GaTe (R-3m) was studied in HSE06, where its electronic permittivity equals 8.31, its refractive index equals 2.88, its birefringence equals 0.384, its reflectance below the gap equals 0.235 and its electronic polarisability equals 10.3 Å³ per formula unit. Experiment gives GaTe (C2/m) an electronic permittivity of 6.2. Holes in Sr2YNbO6 (P21/c) was studied in HSE06+SOC (remark: The holes are so heavy that they may hop rather than move in bands, which the calculation assumes), where its highest power factor over relaxation time (300 K) equals 18 ×10¹⁰ W/(m K² s), its highest power factor over relaxation time (600 K) equals 21 ×10¹⁰ W/(m K² s) and its highest power factor over relaxation time (900 K) equals 26 ×10¹⁰ W/(m K² s). Holes in the valence band of dysprosium nickel arsenide Dy$_{2}$NiAs$_{2}$ (P6$_{3}$/mmc) was studied in r2SCAN+SOC (remark: The undoped crystal's own electrons and holes change the coefficient by 10 μV/K or more up to 10²¹ per cm³ at 300 K, up to 10²¹ at 600 K and up to 10²¹ at 900 K, and the second set's often at heavier doping and lower temperature too. Those values, of which some even have their sign reversed, hang on the overlap, and on giving electrons and holes the same relaxation time. r2SCAN can close a real gap. In the DFT code and without spin-orbit coupling, HSE06 gives these bands no gap), where its highest power factor over relaxation time (300 K) equals 0.00066 ×10¹⁰ W/(m K² s). Within r²SCAN, Ca$_{4}$DyO(BO$_{3}$)$_{3}$ (Cm) is found to have a mean phonon frequency (Ca) of 226 cm-1, a mean phonon frequency (Dy) of 130 cm-1, a mean phonon frequency (B) of 904 cm-1 and a mean phonon frequency (O) of 462 cm-1. ordered MgSe$_{0.5}$S$_{0.5}$ (P3m1) was studied in r²SCAN, where its theoretical non-polar reference's band gap equals 3.13 eV. Within r²SCAN, Ca$_{2}$BN$_{2}$F (Pnma) is found to have a mean phonon frequency (Ca) of 214 cm-1, a mean phonon frequency (B) of 791 cm-1, a mean phonon frequency (N) of 518 cm-1 and a mean phonon frequency (F) of 250 cm-1. In2BiTe (R-3m) was studied in PBEsol+SOC, where its phonon energy below which half of the resistivity at 77 K lies equals 7.4 meV. Within HSE06+SOC, electron transport in C$_{8}$H$_{8}$Cl$_{2}$N$_{4}$Zn (Ccce) is found to have a Seebeck coefficient at 600 K (doping 1e+18 per cm³) of -720 μV/K, a Seebeck coefficient at 600 K (doping 1e+19 per cm³) of -522 μV/K, a Seebeck coefficient at 600 K (doping 1e+20 per cm³) of -325 μV/K and a Seebeck coefficient at 600 K (doping 1e+21 per cm³) of -133 μV/K. Within r2SCAN+U, gamma-Fe$_{2}$WO$_{6}$ (600 K) is found to have a frequency below which heat is carried (50%) of 67 cm-1 and a frequency below which heat is carried (90%) of 229 cm-1. Within r2SCAN+rVV10, ZnInAsSe (R3m) is found to have a highest phonon frequency of 254 cm-1, a highest longitudinal phonon frequency at gamma of 254 cm-1, a mean phonon frequency of 147 cm-1, a Debye temperature of the mean phonon frequency of 283 K, a widest phonon gap of 7 cm-1 and a zero point energy of 27.4 meV/atom. Within r²SCAN, LiGaS2 (Pna21) is found to have a largest longitudinal e of 0.24 C/m², a largest longitudinal d of 3.9 pC/N, a largest shear d of 7.3 pC/N, a size of hydrostatic d of 0.6 pC/N, a largest longitudinal g of 57.0 mV m/N and a largest thickness coupling k2 of 0.9 %. Electron transport in intermetallic Li$_{3}$LaBi$_{2}$ (P-3m1) was studied in r2SCAN+SOC (remark: The undoped crystal's own electrons and holes change the coefficient by 10 μV/K or more up to 10¹⁹ per cm³ at 300 K, up to 10²⁰ at 600 K and up to 10²⁰ at 900 K, and the second set's often at heavier doping and lower temperature too. Those values hang on the overlap, and on giving electrons and holes the same relaxation time. r2SCAN can close a real gap. HSE06 gives these bands no gap), where its Seebeck coefficient at 300 K (doping 1e+18 per cm³) equals -37 μV/K, its Seebeck coefficient at 300 K (doping 1e+19 per cm³) equals -85 μV/K, its Seebeck coefficient at 300 K (doping 1e+20 per cm³) equals -108 μV/K and its Seebeck coefficient at 300 K (doping 1e+21 per cm³) equals -47 μV/K. Within r²SCAN, NbNi3 (Pmmn) is found to have a rms displacement at 298 K (Nb, a) of 0.062 Å, a rms displacement at 298 K (Nb, b) of 0.060 Å, a rms displacement at 298 K (Nb, c) of 0.061 Å, a rms displacement at 298 K (Ni, a) of 0.069 Å, a rms displacement at 298 K (Ni, b) of 0.067 Å and a rms displacement at 298 K (Ni, c) of 0.068 Å. AgMn(SeO$_{4}$)$_{2}$ (P-1) was studied in r2SCAN and HSE06 (remark: has imaginary modes), where its electronic permittivity equals 3.56, its refractive index equals 1.89, its birefringence equals 0.147, its reflectance below the gap equals 0.094, its electronic polarisability equals 16.9 Å³ per formula unit and its highest polar longitudinal frequency equals 952 cm-1. BaCuSi2O6 (I41/acd) (at 600 K) was studied in r²SCAN, where its lattice thermal conductivity equals 1.4 W/(m K), its isotopically pure lattice thermal conductivity equals 1.4 W/(m K), its lattice thermal conductivity in 100 nm grains equals 1.4 W/(m K), its lattice thermal diffusivity equals 0.53 mm²/s, its isochoric heat capacity equals 2.61 MJ/(m³ K) and its heat capacity weighted anharmonic linewidth percent of frequency equals 7.0. Within r2SCAN+SOC, the strontium nickel sulfide SrNi$_{2}$S$_{4}$ (P2$_{1}$/m) (remark: The undoped crystal's own electrons and holes change the coefficient by 10 μV/K or more up to 10¹⁹ per cm³ at 600 K and up to 10²⁰ at 900 K, and the second set's often at heavier doping and lower temperature too. Those values, of which some even have their sign reversed, hang on the gap, and on giving electrons and holes the same relaxation time. r2SCAN usually makes a gap too narrow) is found to have a undoped conductivity over relaxation time (600 K) of 0.016 ×10¹⁸ per Ω m s and a undoped conductivity over relaxation time (900 K) of 0.25 ×10¹⁸ per Ω m s. Within r2SCAN+rVV10, stannite Cu$_{2}$HgSiTe$_{4}$ is found to have a highest phonon frequency of 363 cm-1, a highest longitudinal phonon frequency at gamma of 361 cm-1, a mean phonon frequency of 137 cm-1, a Debye temperature of the mean phonon frequency of 262 K, a widest phonon gap of 140 cm-1 and a zero point energy of 25.4 meV/atom. Within HSE06, holes in HoCuGe (P63/mmc) is found to have a Seebeck coefficient at 600 K (doping 1e+18 per cm³) of -23 μV/K, a Seebeck coefficient at 600 K (doping 1e+19 per cm³) of -23 μV/K, a Seebeck coefficient at 600 K (doping 1e+20 per cm³) of -22 μV/K and a Seebeck coefficient at 600 K (doping 1e+21 per cm³) of -13 μV/K. Within r²SCAN, hexagonal perovskite Ba$_{5}$Ta$_{4}$O$_{15}$ (300 K) is found to have a frequency below which heat is carried (50%) of 59 cm-1 and a frequency below which heat is carried (90%) of 314 cm-1. ordered Mg$_{0.5}$Hg$_{0.5}$S (P-4m2) was studied in r2SCAN+SOC, where its undoped Seebeck coefficient (a, 900 K) equals -574 μV/K and its undoped Seebeck coefficient (c, 900 K) equals -644 μV/K. Within HSE06+SOC, electron transport in HgGa$_{4}$P$_{4}$Se (R3m) is found to have a Seebeck coefficient at 300 K (doping 1e+18 per cm³) of -233 μV/K, a Seebeck coefficient at 300 K (doping 1e+19 per cm³) of -107 μV/K, a Seebeck coefficient at 300 K (doping 1e+20 per cm³) of -112 μV/K and a Seebeck coefficient at 300 K (doping 1e+21 per cm³) of -45 μV/K. Within r²SCAN, KVO$_{2}$(SO$_{4}$) (P2$_{1}$2$_{1}$2$_{1}$) (remark: signs depend on the cell's orientation) is found to have a Pockels coefficient (r63) of -0.54 pm/V, a Pockels coefficient (r41) of -0.30 pm/V and a Pockels coefficient (r52) of -0.15 pm/V. SmZrF7 (P21/c) (at 300 K) was studied in r²SCAN, where its frequency below which heat is carried in 100 nm grains (50%) equals 42 cm-1 and its frequency below which heat is carried in 100 nm grains (90%) equals 137 cm-1. the lithium copper oxide LiCuO$_{2}$ (C2/m) was studied in r²SCAN, where its isochoric specific heat at 298 K equals 0.732 J/(g K).